Calculated properties

Within HSE06 + spin-orbit coupling, In0.75Ga0.25As0.8125Sb0.1875/In0.125Al0.875As0.125Sb0.875 on InAs(001) is found to have an E_c(second layer) - E_c(first layer) of 1.28 eV, an E_v(first layer) - E_v(second layer) of -0.0322 eV, a computed energy gap of the first layer of 0.164 eV and a computed energy gap of the second layer of 1.41 eV.
Within a dielectric-dependent hybrid + spin-orbit coupling, the PbGeO3–NaSbO3 heterointerface on La0.5Y0.5AlO3(001) (remark: this method failed a lab check: barrier for electrons) is found to have an E_c(second layer) - E_c(first layer) of 1.17 eV.